Compound, Space group, Functional, Result
orthorhombic Pd10LaBa, Pmmm, r²SCAN, compression modulus 122 GPa
orthorhombic Pt3Pd4Rh, Pmm2, r²SCAN, d ln μ/d ln V of the magnetic moment μ 3.18; bulk modulus (K) 216 GPa
Rb3CaMg2F9, P-3m1, r²SCAN, average volume per atom 15 Å³/atom
cubic SnPdRhY, F-43m, r²SCAN, interband ε_2 at 3 eV 8.5; interband ε_2 at 5 eV 11